DFT results

- wurtzite AlN with Zn on 4.17% of the cation sites and Ge on 4.17% of the cation sites, stress-free, one quasi-random Al44Zn2Ge2N48 cell, lowest unconstrained path found for polarization reversal in 48 formula units: r2SCAN+rVV10 volume per cation at the transition state 21.32 Å³, lattice parameter ratio c/a of the transition-state structure 1.620, computed band gap (at the transition state) 3.91 eV